DFT results

* hexagonal ordered W0.5Mo0.5C (P-6m2, No. 187), partner: Ni(001): r2SCAN r2SCAN work of adhesion to Ni(001) 4.71 J/m^2